Computed values

HSE06-D3(BJ)//r2SCAN+rVV10 with a ωB97M-V cluster correction run on a-SiO2 (1.4 free OH nm⁻²), etch step (*O)3Si(OH) + H2O(g) → (*O)2Si(OH)2 + *OH (H2O breaking the Si-O back bond), at the Si that starts bonded to O at 1.62, O at 1.63, O at 1.65 and O at 1.66 Å, whose 1.66 Å bond breaks, 1.45 nm² cell (remark: not checked against measurements; one patch of a glass that a learned potential made; one site of one small amorphous model; the surface is metastable, as it has a lower form) finished: adsorption energy of the pre-reaction complex (negative if exothermic) = -0.70 eV, relative energy of the product (separated reactants = 0) = -1.70 eV